one H sitting in an O vacancy of amorphous Ga-Zn oxide having Ga:Zn = 1:2 by HISS (remark: a learned potential made the glass; not checked against measurements; some of its traps are shallow in r2SCAN, and may ionise in a larger cell) => std. dev. of the charge-state transition level ε(+1/-1) over sites 0.24 eV, std. dev. of ε(+1/-1) across sites, each charge state taken after any hop to lower energy 0.29 eV
Cl on O's site in amorphous In-Ga-Zn oxide (In:Ga:Zn = 1:1:4) by HISS (remark: a learned potential made the glass; not checked against measurements; some of its traps are shallow in r2SCAN, and may ionise in a larger cell) => std. dev. of the charge-state transition level ε(+1/-1) over sites 0.25 eV
interstitial O in amorphous In-Ga-Zn oxide (In:Ga:Zn = 2:3:1) by HISS (remark: a learned potential made the glass; not checked against measurements, and a related check on crystals missed) => std. dev. of the charge-state transition level ε(0/-2) over sites 0.28 eV, width (standard deviation) of the distribution over sites of VBM-referenced (0/-2) transition levels 0.27 eV
H_i in a-Ga-Zn-O (Ga:Zn = 5:1) by r2SCAN meta-GGA (remark: a learned potential made the glass; not checked against measurements; the RPA puts such levels lower in energy) => standard deviation over sites of the (+1/-1) transition level (only hydride configurations counted for charge -1) 0.20 eV
interstitial O in amorphous In-Ga-Zn oxide (In:Ga:Zn = 2:1:2) by DD-PBE0 (remark: a learned potential made the glass; not checked against measurements, and a related check on crystals missed) => std. dev. of the charge-state transition level ε(0/-2) over sites 0.23 eV, width (standard deviation) of the distribution over sites of VBM-referenced (0/-2) transition levels 0.25 eV
N on O's site in amorphous In-Zn oxide (In:Zn = 1:2) by HSE06 (relaxed in HSE06) (remark: a learned potential made the glass; not checked against measurements, and a related check on crystals missed) => std. dev. of the charge-state transition level ε(+1/-1) over sites 0.19 eV, std. dev. of the charge-state transition level ε(+1/0) over sites 0.33 eV, std. dev. of the charge-state transition level ε(0/-1) over sites 0.30 eV, width (standard deviation) of the distribution over sites of VBM-referenced (+1/-1) transition levels 0.22 eV, width (standard deviation) of the distribution over sites of VBM-referenced (+1/0) transition levels 0.34 eV, width (standard deviation) of the distribution over sites of VBM-referenced (0/-1) transition levels 0.32 eV
an O vacancy in amorphous InGaZnO4 by DD-PBE0 (remark: a learned potential made the glass; not checked against measurements; some of its traps are shallow in r2SCAN, and may ionise in a larger cell) => std. dev. of the charge-state transition level ε(+2/0) over sites 0.32 eV, std. dev. of ε(+2/0) across sites, each charge state taken after any hop to lower energy 0.34 eV, SD over sites of the +2/0 charge transition level, without a site change between charge states 0.34 eV
O vacancy filled by one H in amorphous In-Ga-Zn oxide, In:Ga:Zn atomic ratio 2:1:3 by HSE06 (relaxed in HSE06) (remark: a learned potential made the glass; not checked against measurements; the RPA puts such levels lower in energy; leaves out sites that trap nothing; some of its traps are shallow in r2SCAN, and may ionise in a larger cell) => std. dev. of the charge-state transition level ε(+1/-1) over sites 0.27 eV
Cl-for-O substitution in amorphous Ga-Zn oxide with 1 Ga to every 5 Zn by DD-PBE0 (remark: a learned potential made the glass; not checked against measurements; some of its traps are shallow in r2SCAN, and may ionise in a larger cell) => std. dev. of the charge-state transition level ε(+1/-1) over sites 0.45 eV
F on O's site in amorphous In-Ga oxide (In:Ga = 1:1) by r2SCAN meta-GGA (remark: a learned potential made the glass; not checked against measurements; some sites trap no further electrons; some of its traps are shallow in r2SCAN, and may ionise in a larger cell) => std. dev. of the charge-state transition level ε(+1/-1) over sites 0.31 eV
H_i in a-Ga-Zn-O (Ga:Zn = 2:1) by HISS (remark: a learned potential made the glass; not checked against measurements) => std. dev. of the charge-state transition level ε(+1/-1) over sites 0.21 eV, std. dev. of ε(+1/-1) across sites, each charge state taken after any hop to lower energy 0.22 eV, standard deviation over sites of the (+1/-1) transition level (only hydride configurations counted for charge -1) 0.23 eV
Cl-for-O substitution in amorphous In-Zn oxide with 5 In to every 1 Zn by HSE06 hybrid DFT (remark: a learned potential made the glass; not checked against measurements; some sites trap no further electrons; some of its traps are shallow in r2SCAN, and may ionise in a larger cell) => std. dev. of the charge-state transition level ε(+1/-1) over sites 0.23 eV
interstitial H in amorphous In-Ga-Zn oxide (In:Ga:Zn = 3:1:1) by HSE06 hybrid DFT (remark: a learned potential made the glass; not checked against measurements; the RPA puts such levels lower in energy; some of its traps are shallow in r2SCAN, and may ionise in a larger cell) => std. dev. of the charge-state transition level ε(+1/-1) over sites 0.20 eV, std. dev. of ε(+1/-1) across sites, each charge state taken after any hop to lower energy 0.21 eV
hydrogen interstitial defect in amorphous In-Ga-Zn oxide of metal composition In:Ga:Zn = 2:2:1 by HISS (remark: a learned potential made the glass; not checked against measurements) => standard deviation over sites of the (+1/-1) transition level (only hydride configurations counted for charge -1) 0.27 eV
substitutional nitrogen impurity (N_O) in amorphous In-Ga-Zn-O of composition In:Ga:Zn = 1:1:2 by HSE06 hybrid DFT (remark: a learned potential made the glass; not checked against measurements, and a related check on crystals missed; a single hole may be bound too weakly) => std. dev. of the charge-state transition level ε(+1/0) over sites 0.48 eV, std. dev. of the charge-state transition level ε(0/-1) over sites 0.32 eV, width (standard deviation) of the distribution over sites of VBM-referenced (+1/0) transition levels 0.48 eV, width (standard deviation) of the distribution over sites of VBM-referenced (0/-1) transition levels 0.30 eV
hydrogen interstitial defect in amorphous In-Ga-Zn oxide of metal composition In:Ga:Zn = 4:2:3 by HISS (remark: a learned potential made the glass; not checked against measurements; some of its traps are shallow in r2SCAN, and may ionise in a larger cell) => std. dev. of the charge-state transition level ε(+1/-1) over sites 0.27 eV, std. dev. of ε(+1/-1) across sites, each charge state taken after any hop to lower energy 0.24 eV
one H sitting in an O vacancy of amorphous In-Ga oxide having In:Ga = 2:1 by r2SCAN meta-GGA (remark: a learned potential made the glass; not checked against measurements; the RPA puts such levels lower in energy; leaves out sites that trap nothing; some of its traps are shallow in r2SCAN, and may ionise in a larger cell) => std. dev. of the charge-state transition level ε(+1/-1) over sites 0.23 eV, std. dev. of ε(+1/-1) across sites, each charge state taken after any hop to lower energy 0.22 eV
hydrogen interstitial defect in amorphous In-Ga-Zn oxide of metal composition In:Ga:Zn = 1:2:1 by DD-PBE0 (remark: a learned potential made the glass; not checked against measurements) => standard deviation over sites of the (+1/-1) transition level (only hydride configurations counted for charge -1) 0.25 eV
F-for-O substitution in amorphous In-Zn oxide with 1 In to every 1 Zn by DD-PBE0 (remark: a learned potential made the glass; not checked against measurements; some sites trap no further electrons; some of its traps are shallow in r2SCAN, and may ionise in a larger cell) => std. dev. of the charge-state transition level ε(+1/-1) over sites 0.58 eV
V_O in amorphous In-Zn-O (In:Zn = 2:1 at. ratio) by HSE06 hybrid DFT (remark: a learned potential made the glass; not checked against measurements; the RPA puts such levels lower in energy; leaves out sites that trap nothing; some of its traps are shallow in r2SCAN, and may ionise in a larger cell) => std. dev. of the charge-state transition level ε(+2/0) over sites 0.33 eV, std. dev. of ε(+2/0) across sites, each charge state taken after any hop to lower energy 0.32 eV, SD over sites of the +2/0 charge transition level, without a site change between charge states 0.37 eV
N-for-O substitution in amorphous In-Ga oxide with 1 In to every 2 Ga by HISS (remark: a learned potential made the glass; not checked against measurements, and a related check on crystals missed) => std. dev. of the charge-state transition level ε(+1/-1) over sites 0.25 eV, width (standard deviation) of the distribution over sites of VBM-referenced (+1/-1) transition levels 0.26 eV
H_i in a-Ga2O3 by HSE06 (relaxed in HSE06) (remark: a learned potential made the glass; not checked against measurements; the RPA puts such levels lower in energy) => std. dev. of the charge-state transition level ε(+1/-1) over sites 0.18 eV, std. dev. of ε(+1/-1) across sites, each charge state taken after any hop to lower energy 0.17 eV, standard deviation over sites of the (+1/-1) transition level (only hydride configurations counted for charge -1) 0.21 eV
V_O in amorphous Ga-Zn-O (Ga:Zn = 1:1 at. ratio) by DD-PBE0 (remark: a learned potential made the glass; not checked against measurements) => std. dev. of the charge-state transition level ε(+2/0) over sites 0.44 eV, std. dev. of ε(+2/0) across sites, each charge state taken after any hop to lower energy 0.36 eV, SD over sites of the +2/0 charge transition level, without a site change between charge states 0.36 eV
O vacancy filled by one H in amorphous In-Ga-Zn oxide, In:Ga:Zn atomic ratio 3:2:1 by DD-PBE0 (remark: a learned potential made the glass; not checked against measurements; leaves out sites that trap nothing; some of its traps are shallow in r2SCAN, and may ionise in a larger cell) => std. dev. of the charge-state transition level ε(+1/-1) over sites 0.16 eV, std. dev. of ε(+1/-1) across sites, each charge state taken after any hop to lower energy 0.15 eV